{"compound": "F6MoPd", "space_group": "R-3", "system": "element: Li", "method": "r2SCAN+U", "average Li intercalation voltage [V]": 3.64, "theoretical specific capacity for lithium insertion [mAh/g]": 83}
{"compound": "AgMn3NiO8", "space_group": "R-3m", "system": "element: Li", "method": "r2SCAN+U", "average Li intercalation voltage [V]": 3.40, "theoretical specific capacity for lithium insertion [mAh/g]": 57}
{"compound": "Cr5O12", "space_group": "Pbcn", "system": "element: Li", "method": "r2SCAN+U", "average Li intercalation voltage [V]": 3.26, "theoretical specific capacity for lithium insertion [mAh/g]": 115}
{"compound": "NiVO4", "space_group": "C2/c", "system": "element: Li", "method": "r2SCAN+U", "average Li intercalation voltage [V]": 4.63, "theoretical specific capacity for lithium insertion [mAh/g]": 148}